{"compound": "LiCa₂CoN₂", "space_group": "P4₂/mnm, no. 136", "method": "r²SCAN", "me* [m_e]": 1.30}
{"compound": "Sr₃PbS₄", "space_group": "Pmmm, no. 47", "method": "r²SCAN+rVV10", "me* [m_e]": 0.28}
{"compound": "CaPd₂F₈", "space_group": "C2/m, no. 12", "method": "r²SCAN", "me* [m_e]": 3.10}
{"compound": "Ba2ScWO6", "space_group": "C2/m", "method": "r²SCAN+U", "me* [m_e]": 2.10}
{"compound": "CdCr₂(P₂O₇)₂", "space_group": "P1̄, no. 2", "method": "r²SCAN+U", "me* [m_e]": 1.80}
{"compound": "C32H34Cl4O6W2", "space_group": "P-1", "method": "r²SCAN+rVV10", "me* [m_e]": 23.00}
{"compound": "Ba₃Ge₄P₆", "space_group": "P2₁/m, no. 11", "method": "r²SCAN+rVV10", "me* [m_e]": 0.40}
{"compound": "Cs₂NpAt₆", "space_group": "Fm3̄m, no. 225", "method": "r²SCAN+rVV10", "me* [m_e]": 4.40}